InGaV2O8 in P2, periodic 1/1 multilayer
functional: r²SCAN
mean nearest-neighbour (NN) distance of indium for a coordination number of 6: 2.148 angstrom
mean nearest-neighbour (NN) distance of gallium for a coordination number of 6: 2.024 angstrom

Ag2InGaO4 in P2/c, 2 + 2 superlattice
functional: HSE
mean nearest-neighbour (NN) distance of indium for a coordination number of 6: 2.168 angstrom
mean nearest-neighbour (NN) distance of gallium for a coordination number of 6: 2.019 angstrom